Computed values

| Crystal | Space group | System | Method | Remark | Result |
|---|---|---|---|---|---|
| CsRh₂As₂ | I4/mmm, tetragonal | r2SCAN-relaxed structure | DFT-HSE06 | - | a-axis ρ₀λ figure of merit in the constant-mean-free-path approximation 20.5 ×10⁻¹⁶ Ω m²; ρ₀λ product along c (constant mean free path approximation) 148 ×10⁻¹⁶ Ω m²; resistivity-mean free path product ρλ in the constant-λ approximation (from the orientationally averaged conductivity) 28.7 ×10⁻¹⁶ Ω m² |
| OH-covered a-SiO₂ with 4.1 OH nm⁻² | - | reaction O-H* + (O)2Si(OEt)2* → (O)3Si(OEt)* + EtOH (later ligand exchange; following O-H* + Si(OEt)4 → O-Si(OEt)3* + EtOH and then O-H* + O-Si(OEt)3* → (O)2Si(OEt)2* + EtOH; the grafted Si is bonded to two O of the surface), cell cross-section 1.45 nm² parallel to the surface | r2SCAN+rVV10 | not checked against measurements; one patch of a glass that a learned potential made | reaction energy to separated products at the most favourable site found 1.58 eV |